clean (111) surface of aluminum, surface Al atom (bonded to 9 Al, and to Mo of the adsorbate; level with the adsorbate-free surface's top heavy atom) beside the adsorbed product of the step MoOCl4 → MoOCl3* + Cl*, at a coverage of 0.91/nm² by r2SCAN ΔSCF on r2SCAN+rVV10 geometries (remark: its lab check passed, but had no case like this; the product may have lower forms) => Al 2p3/2 core-level binding energy (CLBE, Fermi-level reference, aligned to one measured peak) 72.37 eV, Al 2p3/2 core-level shift with respect to the substrate line -0.28 eV, Al 2p3/2 BE shift from the substrate line (initial-state part only) -0.33 eV, final-state contribution to the Al 2p3/2 core-level shift relative to the substrate peak 0.05 eV